{"formula": "gaseous thionyl chloride (SOCl2)", "case": "S atom (bonded to O and 2 Cl), isolated gas-phase molecule", "xc": "r²SCAN on r²SCAN+rVV10 geometries", "ground-state QTAIM charge of S [e]": 1.71, "net Bader charge of the core-ionized sulfur atom, core-hole charge included [e]": 1.42}
{"formula": "cubic Pd (palladium)", "sg": "Fm-3m", "case": "point defect S_i, most favorable position, S 6-fold coordinated by Pd", "xc": "r2SCAN meta-GGA", "remark": "run without spin, though r2SCAN would give the crystal moments", "net Bader charge of sulfur [e]": -0.02, "V_Bader(S) [Å^3]": 10.4}
{"formula": "NiSi(010) (clean surface, Pnma indexing, b = shortest axis)", "case": "S atom (bonded to 2 Si and Ni of the surface) of adsorbed atomic S, at a coverage of 0.89/nm²", "xc": "r²SCAN on r²SCAN+rVV10 geometries", "remark": "the thin slab distorts; the surface is metastable, as it has a lower form; a bond of the surface opens", "ground-state QTAIM charge of S [e]": -1.12, "net Bader charge of the core-ionized sulfur atom, core-hole charge included [e]": -0.80, "gain in QTAIM electron population of the adsorbate due to the core hole (exaggerates the charge transfer)": 0.68}
{"formula": "clean Ir(111)", "case": "S atom (bonded to 2 H, and to Ir of the surface) of intact adsorbed H2S, at a coverage of 0.98/nm²", "xc": "r²SCAN on r²SCAN+rVV10 geometries", "remark": "at best metastable, as a reacted form is lower", "ground-state QTAIM charge of S [e]": 0.15, "net Bader charge of the core-ionized sulfur atom, core-hole charge included [e]": -0.10, "gain in QTAIM electron population of the adsorbate due to the core hole (exaggerates the charge transfer)": 0.69}